Computed values

ordered CdS₀.₆Se₀.₄ (Cm, no. 8), (010) surface plane, d_slab = 4.2 Å
functional: r²SCAN
EA: 3.71 eV

HfTi₂SiO₈ (Cmm2, no. 35), (100) surface plane, d_slab = 9.6 Å
functional: HISS+SOC
EA: 5.58 eV

AlGeP (P3m1), (11-20) surface, 9.8 Å film
functional: HSE06
EA: 4.54 eV

CoSeBr (C2/m), sheet, 1 layer
functional: HISS
EA: 4.25 eV

CaZnPH (P6₃mc, no. 186), (112̄0) surface plane, d_slab = 6.0 Å
functional: r²SCAN
EA: 3.00 eV

cesium rubidium osmium oxide CsRbOsO₄ (I4̄, no. 82), (100) surface plane, d_slab = 6.6 Å
functional: r²SCAN
EA: 2.21 eV

AcFBrI, nanosheet
functional: PBEsol
remark: doubtful
EA: 3.06 eV

strontium scandium niobium oxide Sr₂ScNbO₆ (P2₁/c, no. 14), (010) surface plane, d_slab = 5.7 Å
functional: PBEsol
EA: 1.71 eV

pyrite LiO₂, (001) surface plane, d_slab = 9.6 Å
functional: r²SCAN+rVV10
EA: 4.73 eV

RbAlSbH (R3m, no. 160), (112̄0) surface plane, d_slab = 8.7 Å
functional: sX-LDA
EA: 2.61 eV

Ba2ThCu2Se5 (C2/m), (010) surface, 8.4 Å film
functional: r²SCAN+D3(BJ)-ATM
EA: 2.94 eV

Rb₂TiBr₄I₂ (C2/m, no. 12), (010) surface plane, d_slab = 15.0 Å
functional: AM05
EA: 4.47 eV

Cu₂SiS₂Se (Imm2, no. 44), (010) surface plane, d_slab = 22.0 Å
functional: mBEEF
EA: 4.13 eV

barium palladium oxide BaPdO₃ (P6₃mc, no. 186), (101̄0) surface plane, d_slab = 4.9 Å
functional: r²SCAN+D3(BJ)
EA: 2.05 eV

Sb₄Te₃ (R3̄m, no. 166), (112̄0) surface plane, d_slab = 8.6 Å
functional: BEEF-vdW
EA: 4.52 eV

barium aluminum sulfide BaAl₂S₄ (P4/nbm, no. 125), (100) surface plane, d_slab = 11.5 Å
functional: PBEsol
EA: 2.68 eV

Ge₃SSeTe (Cm, no. 8), (010) surface plane, d_slab = 4.0 Å
functional: r²SCAN+rVV10
EA: 3.92 eV

ordered WSe₀.₅Te₁.₅ (Pmc2₁, no. 26), nanosheet, 2L
functional: HSE06
remark: doubtful
EA: 3.37 eV

rubidium lithium aluminum hydride Rb₂LiAlH₆ (Fm3̄m, no. 225), (110) surface plane, d_slab = 5.6 Å
functional: HSE06
EA: 1.52 eV

lanthanum oxide LaO₂ (C2/m, no. 12), (010) surface plane, d_slab = 4.1 Å
functional: LDA
EA: 1.37 eV

magnesium aluminum selenide Mg₂Al₂Se₅ (P3̄m1, no. 164), nanosheet, 1-layer slab
functional: rVV10
EA: 3.62 eV

LiTlCl4 (C2/m), sheet, 2 layers
functional: HSE06+D3
EA: 5.38 eV

Ti2SnPtSe8 (C2/m), sheet, 2 layers
functional: r²SCAN+D3(BJ)
EA: 5.48 eV

ordered Sr₀.₅Ca₀.₅CrO₄ (I4̄m2, no. 119), (100) surface plane, d_slab = 11.1 Å
functional: PBEsol+U
EA: 4.47 eV